DFT results

gaseous CuI2, name: copper diiodide by ωB97M-V//ωB97X-D3(BJ) -> weight of I-centered 5p orbitals in the vertical-ionization hole orbital 91 %, weight of Cu-centered 3d orbitals in the vertical-ionization hole orbital 8 %, root-mean-square orbital radius r_rms of the electron removed by vertical ionization 2.6 angstrom
uncovered (111) face of aluminum, O atom (bonded to Mo, and to Al of the surface; one of 2 alike) of intact adsorbed MoO2Cl2, areal coverage of 0.91 per square nanometer by PBEsol ΔSCF on r2SCAN+rVV10 geometries (remark: its lab check passed, but had no case like this; partly dissociated, with a bond stretched by over 18%; at best metastable, as a reacted form is lower) -> binding energy E_b of the oxygen 1s level with respect to the Fermi energy after calibration to one experimental line 529.74 eV
α-GeTe [R3m], interstitial Si by r2SCAN+rVV10 (remark: the guest may have taken a host atom's site; this charge state isn't settled) -> r_min(Si–Ge), charge state q = +2 2.47 angstrom
freestanding MoS₂ monolayer with adsorbed SF₄, adsorbed as the whole molecule, 0.72 per square nanometre by r2SCAN+rVV10 -> deformation energy of the surface 0.00 eV, E(adsorbate in adsorbed geometry) − E(relaxed free adsorbate) 0.00 eV, interaction energy between the distorted adsorbate and distorted surface -0.28 eV, nonlocal dispersion component of E_ads -0.19 eV, ZPE change on adsorption 0.01 eV, highest adsorbate harmonic frequency 846 cm^-1
CH₃Cl(a) → CH₃(a) + Cl(a) on the Ni(111) facet by harmonic transition-state theory on r2SCAN+rVV10//rev-vdW-DF2 (remark: the same calculation in rev-vdW-DF2 missed its lab check on barriers) -> log10(k_1/s⁻¹), forward step, T = 200 °C 10.8, log10(k_1/s⁻¹), forward step, T = 300 °C 11.3, log10(k_1/s⁻¹), forward step, T = 400 °C 11.7, log10(k_rev/s⁻¹) at 300 °C, per site at unit coverages -4.2, log10 of the reactive sticking coefficient at 300 °C 0.0
Si-doped m-HfO₂ (P21/c), 6.25 cat% Si, on a (111) polar-phase template at -2% epitaxial strain, in its own energetically favored orientation, one Hf₃₀Si₂O₆₄ quasirandom configuration by r2SCAN+rVV10 (remark: not checked against measurements; the monoclinic phase is strongly distorted) -> mean static dielectric constant at fixed strain 20.6, clamped static ε_⊥, with the long axis at approx. 55° and the twofold axis at approx. 55° to the film normal and the normal within its acute angle 18.9, mean optical dielectric constant 4.50, lowest eigenvalue of the clamped static dielectric tensor 14.8, median principal value of the static relative permittivity tensor, constant strain 20.3, largest principal static relative permittivity ε^S 26.9
first transition state in the aqueous cleavage of the Si-H bond of Si(GeH3)2(OH)-H (a cluster model of SiGe) by OH⁻, 3 further explicit waters, etchant at 1 mol/L, associative path; at this point: Si-O forms and 2 H transfers by ωB97M-V/SMD//B3LYP-D4 -> WBI(Si–H_leaving) 0.84, partial charge on the central Si from IAO population analysis 0.81 e, IAO atomic charge on the departing H atom -0.23 e, WBI(Si–O, forming) 0.16
reaction Co(acac)* + H* → Co* + Hacac* on Co(0001), Hacac: acetylacetone (enol), acac: acetylacetonate by optB88-vdW//rev-vdW-DF2 (remark: the same calculation in rev-vdW-DF2 missed its lab check; only an estimate, as no saddle converged) -> ΔE‡ from the separately adsorbed reactants 1.31 eV
elementary step SiF₂CH₃* + * → SiFCH₃* + F* on tetragonal WSi₂(112) with Si termination by RPBE//rev-vdW-DF2 (remark: not checked against measurements) -> ΔE_r (each adsorbed species calculated separately) 0.03 eV
a-InGaZnO₄ obtained at a quenching rate of 3 K ps⁻¹, Zn atom (bonded to 4 O and 1 H; to 4 O without the defect; 2.00 Å from the defect) at an O vacancy holding one H (charge +1; as H on metal; the missing O was bonded to 1 Ga and 2 Zn; nearest metals Ga at 1.5 Å, Zn at 2.0 Å, Zn at 2.6 Å, Ga at 2.9 Å and Ga at 2.9 Å) by r2SCAN meta-GGA (remark: not checked against measurements; a learned potential made the glass; includes a lasting rearrangement of the glass; without the cell's charged background, about 0.2 eV higher per unit of positive charge; with the core hole its sign may differ) -> initial-state Zn 1s core-level shift (CLS) from the mean Zn binding energy in the defect-free film 0.42 eV, initial-state ΔBE(Zn 1s) vs. the same atom without the defect 0.18 eV
complexation reaction [ZrF(OH)₃(H₂O)₂] + HF ⇌ [ZrF₂(OH)₂(H₂O)₂] + H₂O in aqueous medium by DLPNO-CCSD(T)/CBS//B3LYP-D4 plus ωB97M-V/SMD solvation with no outer waters (remark: not checked against measurements, and ωB97M-V/SMD's mean absolute error on binding constants is 8.1 log units) -> log K_eq at 25 °C 11.1
polar orthorhombic (Pca21) Hf₀.₅Zr₀.₅O₂, (101) film, +2% biaxial strain, Hf₁₆Zr₁₆O₆₄ SQS cell, single domain, axis 1 = long axis, axis 3 ∥ P (fluorite reference) by DFT-LDA (remark: not checked against measurements) -> stress-form piezoelectric constant (e33) -1.54 C/m2, stress-form piezoelectric constant (e31) -1.72 C/m2, stress-form piezoelectric constant (e32) -1.46 C/m2, stress-form piezoelectric constant (e15) -0.21 C/m2, stress-form piezoelectric constant (e24) 0.83 C/m2